DFT results

Calculations on Ge2Sn7C3 (No. 8) with PET-MAD-S 1.6 (machine-learned potential) yield a lowest zone-centre optic mode frequency (negative when imaginary) of 43.64 cm-1. Calculations on C7H5IO2 (No. 4) with PET-OMat-S+D3(BJ) (machine-learned potential) yield a lowest zone-centre optic mode frequency (negative when imaginary) of 29.11 cm-1. Calculations on C14H16Cu2N8S4 (No. 2) (at 1.5 GPa) with rVV10 yield a lowest zone-centre optic mode frequency (negative when imaginary) of 65.83 cm-1. Calculations on Fe2NiZnN (No. 123) with PET-OMat-S (machine-learned potential) yield a lowest zone-centre optic mode frequency (negative when imaginary) of 121.9 cm-1. With PET-OMAD-S (machine-learned potential), we obtain for Hf5As4 (No. 87) a lowest zone-centre optic mode frequency (negative when imaginary) of 66.94 cm-1. Calculations on Ti2PSn (P63/mmc) with LDA yield a lowest zone-centre optic mode frequency (negative when imaginary) of 80.07 cm-1. Calculations on AsSbSeTe2 (No. 160) with rVV10 yield a lowest zone-centre optic mode frequency (negative when imaginary) of -30.16 cm-1. With PET-OMat-S (machine-learned potential), we obtain for UIr3B2 (P6/mmm) (+1.5% uniaxial strain along [0001], other dimensions held) a lowest zone-centre optic mode frequency (negative when imaginary) of 57.80 cm-1. Calculations on Zn3STe2 (No. 156) with PET-OMAD-S (machine-learned potential) yield a lowest zone-centre optic mode frequency (negative when imaginary) of 27.60 cm-1. With PET-MAD-S 1.6+D3(BJ) (machine-learned potential), we obtain for C8H12 (No. 15) (at 4 GPa) a lowest zone-centre optic mode frequency (negative when imaginary) of 103.8 cm-1. Calculations on Ba2SrGaO (No. 123) with PBEsol yield a lowest zone-centre optic mode frequency (negative when imaginary) of 39.31 cm-1. Calculations on Cu3CdO4 (No. 166) with SevenNet-0 (machine-learned potential) yield a lowest zone-centre optic mode frequency (negative when imaginary) of -226.3 cm-1. With r2SCAN, we obtain for Pt2Pd3Ni3 (No. 47) (remark: doubtful: the result may have an error that comes from the set-up or the analysis) a lowest zone-centre optic mode frequency (negative when imaginary) of -140.1 cm-1. With PET-OMat-S (machine-learned potential), we obtain for Y5AuIn4 (No. 123) a lowest zone-centre optic mode frequency (negative when imaginary) of 36.93 cm-1. Calculations on CuZnO2 (No. 156) with SevenNet-l3i5 (machine-learned potential) yield a lowest zone-centre optic mode frequency (negative when imaginary) of 64.54 cm-1. Calculations on tetrafluorobenzene (C6H2F4) (No. 14) (at 8 GPa) with rVV10 yield a lowest zone-centre optic mode frequency (negative when imaginary) of 68.81 cm-1. Calculations on CdPb2Sn3Te5Se (No. 8) with PET-MAD-S 1.6 (machine-learned potential) yield a lowest zone-centre optic mode frequency (negative when imaginary) of 28.23 cm-1. With PET-MAD-S 1.6 (machine-learned potential), we obtain for TaTi3C4 (Pm-3m) a lowest zone-centre optic mode frequency (negative when imaginary) of 178.5 cm-1. Calculations on Mg3Pb3Se5Te (No. 156) with PET-OMat-S+D3(BJ) (machine-learned potential) yield a lowest zone-centre optic mode frequency (negative when imaginary) of -32.08 cm-1. With PET-OMat-S (machine-learned potential), we obtain for Cr3Ru4Zn (No. 166) a lowest zone-centre optic mode frequency (negative when imaginary) of 96.66 cm-1. Calculations on SrIn6Zn4 (No. 187) with PBEsol yield a lowest zone-centre optic mode frequency (negative when imaginary) of 38.99 cm-1. Calculations on BaSr4Y4 (No. 139) with SevenNet-l3i5 (machine-learned potential) yield a lowest zone-centre optic mode frequency (negative when imaginary) of 47.00 cm-1. Calculations on CsNa2AsO4 (No. 121) with MACE-MPA-0+D3(BJ) (machine-learned potential) yield a lowest zone-centre optic mode frequency (negative when imaginary) of 82.65 cm-1. With PBEsol, we obtain for Nb3W5 (No. 229) a lowest zone-centre optic mode frequency (negative when imaginary) of 143.7 cm-1. Calculations on Ag7Cu (Fmmm) with PET-OMat-S (machine-learned potential) yield a lowest zone-centre optic mode frequency (negative when imaginary) of 54.28 cm-1. Calculations on Sr4N2HCl (R-3m) with PET-OMAD-S (machine-learned potential) yield a lowest zone-centre optic mode frequency (negative when imaginary) of 50.04 cm-1. Calculations on Ti8Ni3Ag (No. 123) with PBEsol yield a lowest zone-centre optic mode frequency (negative when imaginary) of 57.64 cm-1. With SevenNet-0 (machine-learned potential), we obtain for CoRh4 (No. 87) a lowest zone-centre optic mode frequency (negative when imaginary) of 123.7 cm-1. Calculations on YNb2Al4 (No. 139) with HSE06 yield a lowest zone-centre optic mode frequency (negative when imaginary) of 134.6 cm-1. Calculations on C5FeS5 (C2/c) with rVV10 yield a lowest zone-centre optic mode frequency (negative when imaginary) of 31.11 cm-1. With r2SCAN+D3(BJ), we obtain for C20H18 (C2) (at 4.5 GPa) a lowest zone-centre optic mode frequency (negative when imaginary) of 75.48 cm-1. With PBEsol, we obtain for Na2Cu2CaBi2 (R-3m) a lowest zone-centre optic mode frequency (negative when imaginary) of 44.28 cm-1.